DFT-r2SCAN gives BaHg (space group Pm-3m) a density of 7.77 g/cm³, an energy above competing phases of -46 meV/atom, a cohesive energy of 1.84 eV/atom and a states at Fermi level of 0.69 per eV per atom. DFT-r2SCAN predicts that FeSi15H14 (space group P3) has a density of 1.86 g/cm³, an energy above competing phases of 93 meV/atom and a cohesive energy of 3.52 eV/atom.